PBEsol predicts that Ca4MgTe3S2 (Imm2) (remark: doubtful: the cell and its end members may not have kept one structure) has an energy of mixing ΔE_mix (reference states: Ca4MgS5 and Ca4MgTe5, both in space group Immm) of 57.58 meV atom⁻¹.